According to HSE06 hybrid DFT, WAl12 in Im-3 has a N(E) within ~0.4 eV of EF of 0.268 states/eV per atom.
At the HSE06 hybrid DFT level, the Va_{Ag}× defect (site 2 of 2) in AlMnAg₂S₄ in I4̄ (32-atom supercell, elemental reference states) (remark: doubtful: it includes the strain energy of another functional's geometry) shows a formation enthalpy of 1.80 eV.